{"formula": "WSeTe", "sg": "P63mc", "case": "+0.75% equibiaxial strain in (0001)", "xc": "HSE06@PBE", "calculated smallest valence-to-conduction band gap at the same k-point [eV]": 1.839}